Simulation summary

With DFT-PBEsol, we obtain for a Cu monomer at a close-packed step on Mo(110) an E(step foot) − E(terrace) of -0.595 eV.
With DFT-PBEsol, we obtain for a single Ru adatom at a square-microfacet (A-type) step on Ru(0001) with Sn occupying every third site along its edge (remark: the adatom is metastable, as it's lower once it enters or rearranges the surface; functionals disagree on its spin; the added element's arrangement is assumed) an E(step foot) − E(terrace) of -1.253 eV.
Calculations on a single Cu adatom at an A step (with a square microfacet), with In in every second site of its edge, of Cu(111) with DFT-PBEsol (remark: the adatom is metastable, as it's lower once it enters or rearranges the surface; the added element's arrangement is assumed) yield an E(step foot) − E(terrace) of -0.703 eV.
Calculations on a single Co atom adsorbed at the B step edge (triangular microfacet) of Rh(111) with DFT-PBEsol yield an E(step foot) − E(terrace) of -0.781 eV.